## orthorhombic CsAgCl2 (Cmcm)
hybrid DFT (HSE06) results
calculated E_g: 3.78 eV
lab value: optical gap 4.38 eV (powder, indirect, microcrystals grown with NaCl additive (Na/Ag = 0.5), Tauc plot)

## BaBeTiO4 (P63)
DFT (r2SCAN) results
calculated E_g: 4.85 eV